Simulation summary

Ba3Zn3(TeO6)(PO4)2 (space group P321) by HSE06 -> theoretical band gap 5.0 eV
Ca3Te2S (space group C2/c) by HSE06 -> theoretical band gap 2.4 eV